Compound; Space group; Theory; Result
Ir7Ga; Fm-3m, #225; PET-OMat-S (machine-learned potential); "polycrystalline shear modulus in the Voigt-Reuss-Hill approximation 164.1 GPa; polycrystalline Young's modulus (Hill) 418.2 GPa; second-order elastic constant C11 463.9 GPa; second-order elastic constant C12 231.9 GPa; second-order elastic constant C44 207.0 GPa; isotropic Poisson ratio (VRH) 0.275"
Ni2Cu2Al; I4/mmm, #139; PET-OMat-S (machine-learned potential); "polycrystalline shear modulus in the Voigt-Reuss-Hill approximation 43.11 GPa; polycrystalline Young's modulus (Hill) 118.6 GPa; second-order elastic constant C11 180.4 GPa; second-order elastic constant C12 145.2 GPa; second-order elastic constant C13 155.2 GPa; second-order elastic constant C33 158.9 GPa"
AlGa3S4Te2; Cm, #8; PBEsol; "polycrystalline shear modulus in the Voigt-Reuss-Hill approximation 19.81 GPa; polycrystalline Young's modulus (Hill) 47.91 GPa; highest Γ-point phonon frequency of the simulation cell 437.3 cm-1; energy of mixing ΔE_mix (reference states: Ga2S2Te and Al2S2Te, both in space group I41md) 0.600 meV atom⁻¹; isotropic Poisson ratio (VRH) 0.209; polycrystalline P-wave velocity 3.627 km/s"
Mg2HgN2; C2/m, #12; PBEsol; "polycrystalline shear modulus in the Voigt-Reuss-Hill approximation 32.46 GPa; polycrystalline Young's modulus (Hill) 85.16 GPa; isotropic Poisson ratio (VRH) 0.312; polycrystalline P-wave velocity 4.351 km/s; transverse elastic wave velocity in the polycrystal 2.276 km/s"
ordered Cs1.5Li1.5Bi; R-3m, #166; LDA; "polycrystalline shear modulus in the Voigt-Reuss-Hill approximation 4.99 GPa; polycrystalline Young's modulus (Hill) 13.38 GPa; second-order elastic constant C11 23.32 GPa; second-order elastic constant C12 10.11 GPa; second-order elastic constant C13 9.70 GPa"
AuAlSe2; Pccm; rVV10; "polycrystalline shear modulus in the Voigt-Reuss-Hill approximation 13.68 GPa; polycrystalline Young's modulus (Hill) 34.72 GPa; highest Γ-point phonon frequency of the simulation cell 408.7 cm-1; isotropic Poisson ratio (VRH) 0.269"
CaScCu2Ga2; P-3m1, #164; SevenNet-0 (machine-learned potential); "polycrystalline shear modulus in the Voigt-Reuss-Hill approximation 21.26 GPa; polycrystalline Young's modulus (Hill) 56.78 GPa; second-order elastic constant C11 114.3 GPa; second-order elastic constant C12 64.66 GPa; second-order elastic constant C13 33.55 GPa; second-order elastic constant C33 64.02 GPa"
Ca3GeF2; Cmcm, #63; PET-MAD-S 1.6 (machine-learned potential); "polycrystalline shear modulus in the Voigt-Reuss-Hill approximation 28.32 GPa; polycrystalline Young's modulus (Hill) 69.36 GPa; isotropic Poisson ratio (VRH) 0.225; polycrystalline P-wave velocity 5.192 km/s; transverse elastic wave velocity in the polycrystal 3.094 km/s; elastic-constant Debye temperature T_D 366.1 K"
LaCuSi2; R-3m, #166; PET-OMAD-S (machine-learned potential); "polycrystalline shear modulus in the Voigt-Reuss-Hill approximation 26.62 GPa; polycrystalline Young's modulus (Hill) 72.80 GPa; second-order elastic constant C11 129.7 GPa; second-order elastic constant C12 86.16 GPa; second-order elastic constant C13 58.82 GPa; second-order elastic constant C33 156.9 GPa"
monoclinic BaCO3; P21/m; PBEsol; "polycrystalline shear modulus in the Voigt-Reuss-Hill approximation 21.65 GPa; polycrystalline Young's modulus (Hill) 57.10 GPa; isotropic Poisson ratio (VRH) 0.319; polycrystalline P-wave velocity 4.364 km/s; transverse elastic wave velocity in the polycrystal 2.251 km/s"
TiPt4Al; Cmmm; MACE-MPA-0 (machine-learned potential); "polycrystalline shear modulus in the Voigt-Reuss-Hill approximation 54.29 GPa; polycrystalline Young's modulus (Hill) 149.6 GPa; isotropic Poisson ratio (VRH) 0.378; polycrystalline P-wave velocity 4.228 km/s; transverse elastic wave velocity in the polycrystal 1.872 km/s; elastic-constant Debye temperature T_D 253.5 K"
LiZrRhSn; F-43m, #216; BEEF-vdW; "polycrystalline shear modulus in the Voigt-Reuss-Hill approximation 63.98 GPa; polycrystalline Young's modulus (Hill) 163.3 GPa; second-order elastic constant C11 177.1 GPa; second-order elastic constant C12 94.29 GPa; second-order elastic constant C44 85.63 GPa"